Calculated properties

Crystal & Space group & Theory & Field gradient Vzz (Ca) [×10²¹ V/m²] & Field gradient's asymmetry (Ca) & Quadrupole coupling size (Ca) [MHz] & Highest NQR line (Ca) [MHz] & Field gradient Vzz (Ga) [×10²¹ V/m²] & Field gradient's asymmetry (Ga) \\
\hline
CaGa$_3$ & P6$_3$/mmc & r2SCAN & -0.57 & 0.00 & 0.559 & 0.120 & -1.07 & 0.29 \\